AlN(10-10) with all Al on-top sites singly occupied by NH2 and all N on-top sites by H, band of the less bonded N-H stretch of hydrogen-bonded NH2 bonded to Al (one mode per cell) at the reacting site after the step N-H* + HfCl4 → N-HfCl3* + HCl, cell area 0.9 nm² / DFT-PBEsol (remark: the product may have lower forms) / harmonic frequency: 3479 cm⁻¹
amorphous InGaZnO4 surface carrying 6.9 × 10¹⁴ OH/cm², band of the Ga-O stretch of O bonded to Ga and Si (mixed with the antisymmetric Si-Cl stretch of Cl bonded to Si; Si-Cl stretch of Cl bonded to Si; one mode per cell) at the reacting site after the step O-H* + Si2Cl6 → O-Si(SiCl3)Cl2* + HCl (SiCl3 = trichlorosilyl), cell area 1.2 nm² / rev-vdW-DF2 (remark: such values missed their lab check in r2SCAN+rVV10; one small patch, and a learned potential made the glass; the product may have lower forms) / harmonic frequency: 560 cm⁻¹
β-Si3N4(0001) (NH2: 6.0 nm⁻², NH: 6.0 nm⁻²), band of the symmetric N-H stretch of weakly hydrogen-bonded NH2 bonded to Si (3 modes per cell) at the reacting site before the step N-H* + Si(nPr)(OMe)3 → N-Si(nPr)(OMe)2* + MeOH, cell area 1.5 nm² / r2SCAN+rVV10 (remark: such values missed their lab check in r2SCAN+rVV10) / intensity-weighted mean harmonic frequency: 3498 cm⁻¹ / harmonic frequency of the deuterated isotopologue (D replacing H): 2529 cm⁻¹
α-cristobalite SiO2(101) with 4.9 single silanols per nm², band of the O-H stretch of hydrogen-bonded OH bonded to Si (the higher in wavenumber of 2 such; one mode per cell) at the reacting site after the step Hf-O-H* + GaMe3 → Hf-O-GaMe2* + CH4 (earlier: HfCl4 binds at O-H and loses Cl as HCl, then H2O replaces the grafted group's Cl with OH, releasing HCl (three times)), 1.6 nm² cell / r2SCAN+rVV10 (remark: such values missed their lab check in r2SCAN+rVV10; the product may have lower forms) / harmonic frequency: 3440 cm⁻¹ / harmonic frequency of the deuterated isotopologue (D replacing H): 2510 cm⁻¹
zinc-blende ZnS(110) with 1 ML of H2S (one per surface Zn), one-third dissociated into SH and H, band of the wag of SH2 bonded to Zn (mixed with the rock of SH2 bonded to Zn; the higher in wavenumber of 2 such; one mode per cell) at the reacting site after the step S-H* + SiMe3(NMe2) → S-SiMe3* + HNMe2, cell area 1.2 nm² / rev-vdW-DF2 (remark: the product may have lower forms) / harmonic frequency: 714 cm⁻¹
bare Mo(110), band of the C-H stretch of CH3 bonded to C (the lower in wavenumber of 2 such; 2 modes per cell) at the reacting site after the step SiH3(NiPr2) → SiH3* + NiPr2*, 1.1 nm² cell / r2SCAN+rVV10 (remark: such values missed their lab check in r2SCAN+rVV10; the product may have lower forms) / intensity-weighted mean harmonic frequency: 2921 cm⁻¹ / fundamental frequency in the Morse oscillator model: 2774 cm⁻¹ / harmonic frequency of the deuterated isotopologue (D replacing H): 2117 cm⁻¹
hydroxylated (-111) face of monoclinic-phase HfO2 with singly coordinated OH at 2.3 nm⁻² and bridging OH at 2.3 nm⁻², band of the Ti-Cl stretch of Cl bonded to Ti (mixed with the antisymmetric Hf-O stretch of O bonded to three Hf and Ti; antisymmetric Hf-O stretch of OH bonded to two Hf; one mode per cell) at the reacting site after the step O-H* + TiCl4 → O-TiCl3* + HCl, cell area 1.3 nm² / rev-vdW-DF2 (remark: such values missed their lab check in r2SCAN+rVV10; the product may have lower forms; less sure, as it couples to atoms that were held) / harmonic frequency: 425 cm⁻¹
otherwise clean Si(111)-2×2 with adatoms, band of the Si-Cl stretch of Cl bonded to Si (mixed with the motion of the slab's own bonds; one mode per cell) at the reacting site before the step Cl* + H* → HCl(g) (at an adatom and the nearest rest atom (Si-Cl and Ge-H)), 1.5 nm² cell / r2SCAN+rVV10 / harmonic frequency: 543 cm⁻¹ / harmonic frequency of the deuterated isotopologue (D replacing H): 543 cm⁻¹
pristine Al(111) slab, band of the rock of CH3 bonded to N (the 2nd highest in wavenumber of 3 such; 4 modes per cell) at the reacting site after the step Hf(NMe2)4 → Hf(NMe2)3* + NMe2*, cell area 1.1 nm² / rev-vdW-DF2 (remark: such values missed their lab check in r2SCAN+rVV10; the product may have lower forms) / intensity-weighted mean harmonic frequency: 1108 cm⁻¹
hydroxyl-covered monoclinic ZrO2(-111) with 4.5 bridged OH groups per nm², band of the Hf-Cl stretch of Cl bonded to Hf (one mode per cell) at the reacting site before the step O-HfCl3* + H2O → O-HfCl2(OH)* + HCl (earlier: HfCl4 binds at O-H and loses Cl as HCl), cell area 1.3 nm² / DFT-PBEsol (remark: such values missed their lab check in r2SCAN+rVV10; less sure, as it couples to atoms that were held) / harmonic frequency: 336 cm⁻¹
zinc-blende InP, H-Sn pair (H_i–Sn_In), charge 0, C3v symmetry, local vibrational mode: the 2nd highest of 4, a bend or wag of H across its bond to P, 2-fold degenerate / PBEsol at r2SCAN's lattice / harmonic mode frequency ω (64-site supercell, Brillouin zone sampled at one point): 712 cm⁻¹
bare Ru(0001), band of the rock of CH2 bonded to C and two Ru (mixed with the twist of CH2 bonded to C and two Ru; wag of CH2 bonded to C and two Ru; the 2nd highest in wavenumber of 3 such; one mode per cell) at the reacting site after the step Et* → CH2=CH2* + H* (earlier: Et is adsorbed alone), 1.0 nm² cell / r2SCAN+rVV10 (remark: such values missed their lab check in r2SCAN+rVV10; the product may have lower forms) / harmonic frequency: 784 cm⁻¹ / harmonic frequency of the deuterated isotopologue (D replacing H): 585 cm⁻¹
diamond-cubic Ge, F-vacancy pair (F_i–V_Ge), at the measured lattice, charge -1, C1 but nearly Cs symmetry, local vibrational mode: the only one, mainly a stretch of Ge-F / RPBE (remark: the ground state's spin is unsure; another spin is lower in r2SCAN) / harmonic mode frequency ω (64-site supercell, Brillouin zone sampled at one point): 503 cm⁻¹
wurtzite GaN (P6_3mc), Si-Sc pair (Si_Ga–Sc_Ga), charge +1, C1 symmetry, local vibrational mode: the highest of 7, mainly a stretch of N-Si / HSE06 at r2SCAN's lattice / harmonic vibrational frequency: 817 cm⁻¹
Ir(111) covered by a quarter monolayer of fcc-hollow O in a (2×2) structure, band of the antisymmetric Pt-C stretch of CH3 bonded to Pt (one mode per cell) at the reacting site after the step Pt(MeCp)Me3 → C9H15Pt* + H* (Pt(MeCp)Me3 dissociates at a C-H bond of the ring's methyl), cell area 1.0 nm² / DFT-PBEsol (remark: such values missed their lab check in r2SCAN+rVV10; the product may have lower forms) / harmonic frequency: 554 cm⁻¹
cubic Y2O3 (Ia-3), Si-F pair (Si_Y–F_O), charge -1, C1 symmetry, local vibrational mode: the 2nd highest of 2, mainly a stretch of O-Si / RPBE at r2SCAN's lattice (remark: its lab check passed, but had no case like this) / harmonic vibrational frequency: 693 cm⁻¹